[r2SCAN molecular dynamics] α-quartz SiO2(0001), bare surface closed by siloxane (Si–O–Si) bridges, with HF added at 4.9 per nm², recoil ejection of SiF2 from the surface, 17.77 eV recoil of SiF2 as a whole along the outward surface normal, 2 Si-O bonds to the surface, Si 1.34 Å below the highest atom, 1.44 nm² cell, 0 K, single trajectory, departing fragment = kicked atoms plus any ligands still attached, minus any atoms that broke away (remark: may be off, as the trajectory didn't conserve energy well): kinetic energy of the departing fragment along the surface normal at t = 7.51 fs = 15.09 eV, kinetic energy of the departing fragment along the surface normal at t = 16.42 fs = 10.15 eV, kinetic energy of the departing fragment along the surface normal at t = 25.98 fs = 5.81 eV, kinetic energy of the departing fragment along the surface normal at t = 42.45 fs = 1.60 eV, kinetic energy of the departing fragment along the surface normal at t = 78.45 fs = 0.32 eV, kinetic energy of the departing fragment along the surface normal at t = 153.45 fs = 0.16 eV